Calculated properties

When the TS of the protolysis Ta(CH3)3Cl2(g) + PH3(g) → Ta(CH3)3(PH2)Cl(g) + HCl(g) (singlet path) is calculated with ωB97X-D3(BJ), the d(Ta–Cl) of the breaking bond is 2.87 Å, the Mayer bond order of the breaking Ta–Cl bond is 0.36, the d(H–P) of the breaking bond is 1.86 Å, the Mayer bond order of the breaking H–P bond is 0.30, the incipient Ta–P bond distance is 2.52 Å and the Mayer bond order (MBO) of the Ta–P bond being formed is 0.91.